compound; space group; theory; result
BaNbSbO6; P-31c; r²SCAN; "avg. Bader charge (Ba) 1.72 e; avg. Bader charge (Nb) 2.87 e; avg. Bader charge (Sb) 3.06 e; avg. Bader charge (O) -1.27 e"
Ti2Rh3Zn2; C2/m; r²SCAN; "CIE L* 76; a* coordinate in CIELAB color space 1; b* -3; C* (CIELAB color) 3"
Pd3Pt4In2; C2/m; r²SCAN; "spectral reflectance R(λ) at 450 nm 58 %; spectral reflectance R(λ) at 550 nm 65 %; spectral reflectance R(λ) at 633 nm 67 %; spectral reflectance R(λ) at 650 nm 67 %"
NiRh4Zn; C2/m; r²SCAN; "number of 3d electrons per nickel atom in filled states 8.8; DOS-weighted average of E − EF over occupied Ni 3d states -1.86 eV; number of 4d electrons per rhodium atom in filled states 8.3; DOS-weighted average of E − EF over occupied Rh 4d states -2.93 eV; number of 3d electrons per zinc atom in filled states 10; DOS-weighted average of E − EF over occupied Zn 3d states -7.24 eV"
SrPtIn5; P4/mmm; r²SCAN; "avg. Bader charge (Sr) 1.24 e; avg. Bader charge (Pt) -1.33 e; avg. Bader charge (In) 0.02 e"
Hf3Rh2Pd; P4/mmm; r²SCAN; "shear modulus of elasticity 24.8 GPa; Young's modulus (Y) 71.2 GPa; Poisson's ratio 0.43; density ρ 13.4 g cm⁻³; modulus of hydrostatic compression 179 GPa; universal anisotropic index 10"
CoNi12Sb3; P4/mmm; r²SCAN; "number of 5p electrons per antimony atom in filled states 3.6; DOS-weighted average of E − EF over occupied Sb 5p states -5.52 eV"
K3Mg2Br7; Cmmm; r2SCAN+rVV10 shifted to the HSE06 gap; "energy at which direct absorption first reaches 1 per micrometre 4.86 eV; theoretical E_onset − Eg 0.37 eV; energy at which direct absorption first reaches 10 per micrometre 5.91 eV; linear absorption coefficient (direct transitions, 589 nm) 0.00 per μm; ideal PCE at 0.5 μm absorber thickness (direct transitions only) 0.0 %"